Computed values

Crystal	Space group	System	Functional	Remark	Result
aqueous cleavage of the Si-O bond of SiH-O at a corner of the cage Si4O6, whose other corners bear H (a cluster model of hydrogen silsesquioxane) by HF	-	3 extra explicit H2O, [etchant] = 1 M, associative pathway	r2SCAN-D4/SMD//B3LYP-D4	this method missed its lab check; the change with temperature is unreliable	common logarithm of the transition-state theory (TST) rate per bond per second in 1 molar etchant at 80 °C 6.2
Ne–I pair (neutral atoms, isolated)	-	lowest-energy spin-unrestricted solution found	scalar-relativistic r2SCAN	-	mean-square total spin ⟨S²⟩ at a distance of 1.8 Å 0.75; mean-square total spin ⟨S²⟩ at a distance of 2 Å 0.75; mean-square total spin ⟨S²⟩ at a distance of 2.2 Å 0.75; mean-square total spin ⟨S²⟩ at a distance of 2.4 Å 0.76; mean-square total spin ⟨S²⟩ at a distance of 2.6 Å 0.76; mean-square total spin ⟨S²⟩ at a distance of 2.8 Å 0.76
pristine W(110)	-	Mo(CO)6 adsorbed on a full inhibitor layer of butanal (bound by butanal → C4H7O* + ½ H2; 4.0 per nm²), less one molecule per cell,, lateral cell area: 1.48 nm²	r2SCAN+rVV10	not checked against measurements	molecular adsorption energy (negative if bound) -0.83 eV
InAs:Zn (F-43m, [Zn] = 1.1×10²¹ cm⁻³, 6.25% of the In sublattice)	-	non-SOC calculation, ordered array of charge-neutral dopants, undoped r2SCAN+rVV10 cell parameters	r2SCAN meta-GGA	not checked against measurements	height of the valence-band maximum (VBM) above the Fermi energy 0.273 eV; conduction band minimum relative to the Fermi level 0.417 eV
fcc Cu(110) with a flat, clean surface	-	108 Å² surface cell	r2SCAN meta-GGA	-	first-to-second-layer spacing relaxation, Δd_12 (contraction negative) -10.3 %
SiClCH2CHCH2* → CH2CHCH2* + SiCl* over the Si-terminated (011) facet of IrSi (b < a < c)	-	-	harmonic transition-state theory on rev-vdW-DF2	this method missed its lab check on barriers; no saddle was found on the path	log10 of the forward rate coefficient in s⁻¹ at 200 °C 5.0; log10 of the forward rate coefficient in s⁻¹ at 300 °C 6.9; log10 of the forward rate coefficient in s⁻¹ at 400 °C 8.3; log10 of the backward rate constant in site⁻¹ s⁻¹ at 300 °C and unit coverages 8.1
the reaction SiHOC(CH3)(CHC(CH3)(O))* → acac* + SiH* on Ni/Si-terminated NiSi(111)	-	acac: acetylacetonate	harmonic transition-state theory on optB88-vdW//rev-vdW-DF2	the same calculation in rev-vdW-DF2 missed its lab check on barriers	log10 of the forward rate coefficient in s⁻¹ at 200 °C 6.4; log10 of the forward rate coefficient in s⁻¹ at 300 °C 7.5; log10 of the forward rate coefficient in s⁻¹ at 400 °C 8.3; log10 of the backward rate constant in site⁻¹ s⁻¹ at 300 °C and unit coverages 3.0
clean iridium (111) surface	-	ordered monolayer of the thiol C8H18S (R-SH → RS* + ½ H2, R = octyl), 5.24 molecules/nm², 1 per cell	rev-vdW-DF2	not checked against measurements; a thicker slab probably binds a little more strongly	ΔE_rxn per molecule (vs uncoated surface + gas, negative if favourable) -2.19 eV; area-normalized reaction energy with respect to the uncoated substrate and the vapor (negative values favorable) -11.5 eV/nm²
isolated slab with 3 metal-atom layers built from bulk ferroelectric Pca21 Hf0.5Zr0.5O2 in the (111) orientation	-	P_s along c, interleaved Hf and Zr atomic layers, each surface carrying 4 H2O and the positive one donating 1 H⁺ to the negative one, counts per 45 Å² cell	r2SCAN+rVV10	not checked against measurements	average bond length of 3-fold coordinated O at the negative polar surface 2.12 Å; average Bader charge of O bonded to 3 cations at the negative polar face -1.32 e; average bond length of 4-fold coordinated O at the negative polar surface 2.18 Å; average Bader charge of O bonded to 4 cations at the negative polar face -1.33 e; mean M–(μ_1-OH) distance on the P− side 2.19 Å; mean net charge from Bader analysis of OH with 1 cation neighbour on the polarisation's negative face -0.70 e
the aqueous cleavage of the Si-N bond of Si(OSiH3)(NH2)2-NHSiH3 (a cluster model of silicon oxynitride) by water	-	3 further explicit waters, in pure water, associative path	PBE0-D3(BJ)/SMD//B3LYP-D4	this method missed its lab check; in ωB97M-V/SMD it lies below a neighboring minimum, so is no barrier from that side	Gibbs free energy of the second transition state (H transfer) relative to the separated reactants at 25 °C 29.3 kJ/mol; G(TS3, H transfer) − G(isolated reactants) at 25 °C 27.3 kJ/mol
a-InGaZnO4	-	O atom (neighbours Ga at 1.88 Å (which has 4 O), Ga at 1.90 Å (4 O), In at 2.12 Å (5 O); 2.72 Å from the defect) at an O vacancy (charge +1; the missing O was bonded to 2 In and 2 Ga; nearest metals In at 2.0 Å, Ga at 2.1 Å, Ga at 2.3 Å, In at 2.6 Å and Zn at 2.9 Å)	r2SCAN meta-GGA	a learned potential made the glass; it may ionize in a larger cell; this form is never the stable one in HSE06	spin-up minus spin-down s-electron count in the atomic PAW sphere 0.014 electrons; p-projected spin density integrated over the atomic PAW sphere 0.065 electrons
O-precovered Ru(0001) (0.25 ML, hcp sites, 2×2)	-	F atom (in F3S, which has no bond to the surface; bonded to S; one of 3 alike) of reacted SF6 (split into F3S (with no bond to the surface) and 3 × F (on Ru)), 0.99 nm⁻² coverage	RPBE ΔSCF on r2SCAN+rVV10 geometries	not checked against measurements; other products may be lower; a charge-transfer final state, so the main line may lie higher	F 1s core-electron binding energy shift (ΔCEBE) relative to F bound to S in an isolated SF6 molecule once the adsorbate-free substrate's work function is added -2.66 eV
gas-phase dissociative ionization e⁻ + TiCl(NMe2) → TiCl + NMe2⁺ + 2 e⁻	-	-	r2SCAN-D4//ωB97X-D3(BJ)	not checked against measurements; a ground state's spin is unsure; the ion is taken intact, though it has a lower isomer	thermodynamic energy threshold E_thr at 0 K 12.11 eV
fully oxygen-covered TiN(111), with the O adatoms extending the N sublattice and a third of them carrying H	-	Ru atom (bonded to 4 O) of intact adsorbed RuO4, 1.08 nm⁻² coverage	PBEsol ΔSCF on r2SCAN+rVV10 geometries	its lab check passed, but had no case like this; an idealized termination; partly dissociated, with a bond stretched by over 18%; its calibration, in a metal, may not carry over; a bond of the surface opens; less sure for a transition metal in a compound	Ru 3d5/2 core-level binding energy (CLBE, Fermi-level reference, aligned to one measured peak) 281.45 eV
InP	F-43m	30° Shockley partials, Burgers vector 1/6⟨112⟩, line along ⟨110⟩, glide plane (111), core structure: glide set, with its core atoms paired along the line, dipole array with cores 20 Å apart	r2SCAN meta-GGA	the same calculation in HSE06 missed its lab check	energy of the highest occupied state above the bulk valence band maximum, taken over both cores, for a bulk band gap of 1.03 eV 0.49 eV; energy of the lowest empty state with respect to the top of the bulk valence band, taken over both cores, at a bulk energy gap of 1.03 eV 1.00 eV
amorphous oxide with a metal composition of In:Ga:Zn = 5:1:6	-	O atom (bonded to 2 In, 1 Ga and 1 Zn; 2.85 Å from the defect) at an O vacancy holding one H (charge -1; as H on metal; the missing O was bonded to 1 In and 3 Zn; nearest metals Zn at 1.6 Å, Zn at 1.8 Å, In at 2.0 Å, Zn at 2.2 Å and Zn at 3.1 Å)	LAK on r2SCAN geometries	such values missed their lab check; a learned potential made the glass; it may ionize in a larger cell; metals trap two of the electrons, and in HSE06 such forms are almost never as stable as charge +1	NQCC C_Q for ¹⁷O 1.55 MHz
a-In2O3	-	mean spectrum of 8 random O atoms, defect-free quenched configuration #4, spectral broadening 1 eV, measured ZnO peak used as the energy calibration standard	LAK with a full core hole on r2SCAN geometries	not checked against measurements; a learned potential made the glass	σ_peak (O K-edge absorption, 1st of 2 peaks) 1.04 Mb; cross section at the 2nd of 2 maxima in the O K-edge NEXAFS 0.77 Mb
Zr4Al3	P6/mmm	Zr vacancy	GGA-PBEsol	the same calculation in r2SCAN missed its lab check on diffusion in compounds	migration energy E_m (∥ c) 0.26 eV; activation energy for diffusion along c (formation + migration), stoichiometric crystal at 300 °C 2.51 eV
a shorted capacitor of tetragonal (P4mm) BaTiO3 (001) between SrO-ended SrRuO3(001) electrodes	-	17 cation planes thick, ending in TiO2, at -0.6% biaxial strain, cubic perovskite SrRuO3 strained to fit the film, abrupt single-domain model, planes counted from the interface that the polarization points away from	r2SCAN+rVV10	not checked against measurements	layer-resolved density of states at E_F for cation layer 1 0.027 per eV per cation; layer-resolved density of states at E_F for cation layer 2 0.0014 per eV per cation; layer-resolved density of states at E_F for cation layer 3 0.00066 per eV per cation; layer-resolved density of states at E_F for cation layer 4 2.2e-05 per eV per cation; layer-resolved density of states at E_F for cation layer 5 2.8e-05 per eV per cation; layer-resolved density of states at E_F for cation layer 6 5.9e-07 per eV per cation
α-cristobalite SiO2(101) with 4.9 single silanols per nm²	-	etch step (*CH2)(*O)2SiF + CH3F(g) → (*O)2SiF2 + *CH2(CH3) (CH3F breaking the Si-C back bond; CH2 in place of one of the site's O neighbours), 1.63 nm² cell	transition-state theory on RPBE//r2SCAN+rVV10	r2SCAN+rVV10 missed its lab check on barriers	log10 of the rate of passing over the activation barrier in s⁻¹ per available site, gas reactant at 1 Torr, 25 °C -54.7; log10 of the rate of passing over the activation barrier in s⁻¹ per available site, gas reactant at 1 Torr, 250 °C -30.3; log10 of the rate of passing over the activation barrier in s⁻¹ per available site, gas reactant at 1 Torr, 600 °C -17.0
HfGeTe	P4/nmm	crystal structure from r2SCAN	PBEsol + Boltzmann transport with a constant mean free path	the same calculation in r2SCAN missed its lab check; so anisotropic that a polycrystal's value can lie far from the mean	effective carrier density derived from the magnitude of the averaged Hall coefficient at 295 K 0.678 ×10²² cm⁻³; Hall-effect mobility at 295 K per nm of carrier mean free path 3.05 cm² V⁻¹ s⁻¹
BN	F-43m	W in an interstitial position	HSE06 hybrid DFT	a lower state may be missing; not converged with the cell's size; this method missed its lab check on levels	zero-phonon line for electron capture in charge state +1 3.37 eV; relaxation energy for electron capture in charge state +1 0.50 eV; mean phonon energy ħω for electron capture at q = +1 135 meV; lower limit of the Huang-Rhys parameter for electron capture at q = +1 3.7; classical activation energy for non-radiative electron capture by a centre of charge +1 4.08 eV; peak photon energy emitted if electron capture by the +1 charge state is radiative 2.87 eV
amorphous oxide with a metal composition of In:Ga:Zn = 1:3:2	-	O atom (bonded to 3 Ga; 2.73 Å from the defect) at an O vacancy holding one H (charge -1; as H on metal; the missing O was bonded to 1 In, 1 Ga and 1 Zn; nearest metals Zn at 1.8 Å, In at 2.3 Å, Ga at 2.8 Å, Zn at 3.2 Å and Ga at 3.5 Å)	r2SCAN meta-GGA	not checked against measurements; a learned potential made the glass; metals trap two of the electrons, and in HSE06 such forms are almost never as stable as charge +1; includes a lasting rearrangement of the glass; without the cell's charged background, about 0.2 eV higher per unit of positive charge; with the core hole its sign may differ	initial-state O 1s core-level shift (CLS) from the mean O binding energy in the defect-free film 0.91 eV; O 1s binding energy shift without final-state effects, relative to the same atom in the absence of the defect 0.21 eV
monoclinic ZrO2	P21/c	S on O's site, on the O site with 3 Zr neighbours at a mean 2.09 Å, net spin 1 μB at charge +1 and 0 μB at charge 0	HSE06 hybrid DFT	it has rearranged away from the named sites; one charge is never the lowest (negative U); such values missed their lab check	energy released on relaxing charge state +1 from the equilibrium geometry of charge state 0 to its own 1.04 eV; Huang–Rhys factor S for relaxation in charge state +1 from the geometry of charge state 0 28; 1D effective phonon energy ħΩ, charge +1, +1/0 CCD 31 meV; energy released on relaxing charge state 0 from the equilibrium geometry of charge state +1 to its own 1.44 eV; Huang–Rhys factor S for relaxation in charge state 0 from the geometry of charge state +1 35; 1D effective phonon energy ħΩ, charge 0, +1/0 CCD 36 meV